Formula, Space group, System, Theory, Remark, Result
manganese tin selenide (Mn₃Sn₂Se₂), No. 166, "germanium-for-tin substitution (12-fold site), 1 out of 8", r2SCAN, -, mean density of states in a window of roughly ±0.4 eV centred on EF 0.588 states/eV per atom; spin polarization near the Fermi level -2.33 %; total magnetization of the cell 31.2 μ_B; largest single-site spin moment (m_max) 2.820 μ_B
NbRh2Zn, I4/mmm, "neutral Nb-on-Zn antisite, 32-atom cell", r2SCAN, -, average displacement of first-nearest-neighbor atoms away from the defect site 0.021 angstrom; maximum atomic displacement in the host lattice 0.051 angstrom
Cr₂FeAl intermetallic, No. 216, "(110) face, 8.0 Å slab", WC, doubtful: it includes the strain energy of another functional's geometry, surface energy per unit area 2.56 J m-2
V₃Ru₂Ga₂ intermetallic, No. 166, "(101̄1) face, 10.7 Å slab", r2SCAN, -, work function Φ 4.59 eV
CaCoGa₄ intermetallic, No. 11, "nickel-for-cobalt substitution, 1 out of 4", HISS, -, mean density of states in a window of roughly ±0.4 eV centred on EF 0.308 states/eV per atom
(100) RaZnPF surface, No. 129, 8.3 Å slab, PBEsol, -, ionisation energy 3.67 eV
ScZr3Rh12, P4/mmm, -, r2SCAN, -, mean density of states in a window of roughly ±0.4 eV centred on EF 0.849 states/eV per atom
Ruddlesden-Popper Ba₂ZrO₄, No. 139, -, WC, -, computed widest DOS gap near the Fermi level EF 2.994 eV; computed gap between the highest occupied and lowest unoccupied levels 2.994 eV
Zr₂Pd₄ZnAl intermetallic, No. 164, "(101̄0) face, 3.7 Å slab", PBEsol, -, work function Φ 4.00 eV
tantalum tin selenide (TaSn₄Se₁₀), No. 164, -, r2SCAN+D3(BJ), -, cell length a 3.760 angstrom; lattice parameter c 31.17 angstrom
(100) Ag₂SnS₂Se surface, No. 36, 6.1 Å slab, vdW-DF3-opt1, doubtful: it includes the strain energy of another functional's geometry, surface energy per unit area 0.30 J m-2
MoRu₃Ni₂ intermetallic, No. 38, -, PBEsol, -, mean density of states in a window of roughly ±0.2 eV centred on EF 1.032 states/eV per atom